First-principles data

## La2Co2Ni in #12
r2SCAN meta-GGA results
largest local spin moment inside an integration sphere: 1.60 μB

## Mg5TiIn2 in #38
r2SCAN meta-GGA results
largest local spin moment inside an integration sphere: 1.51 μB

## CaNi(SO4)2 in #12
r2SCAN+U results
largest local spin moment inside an integration sphere: 1.73 μB

## MgCo3MnO8 in #5
r2SCAN+U results
largest local spin moment inside an integration sphere: 2.63 μB

## CuMnHfS4 in #74
r2SCAN meta-GGA results
largest local spin moment inside an integration sphere: 3.76 μB
mean spin splitting ⟨ΔEs⟩ of the filled bands (topmost 1 eV): 0.054 eV
average spin splitting within 1 eV above the conduction band minimum: 0.081 eV
maximal spin polarization P of the charge current: 23 %
ΔE (lowest non-altermagnetic order minus lowest altermagnetic order): 1.8 meV per magnetic atom

## Mg4MnSe5 in #12
r2SCAN meta-GGA results
largest local spin moment inside an integration sphere: 4.45 μB

## VPt6Au in #123
r2SCAN meta-GGA results
largest local spin moment inside an integration sphere: 1.17 μB

## Ag2Cr3TaS8 in #53
r2SCAN meta-GGA results
largest local spin moment inside an integration sphere: 2.79 μB
ΔE (lowest non-altermagnetic order minus lowest altermagnetic order): -19 meV per magnetic atom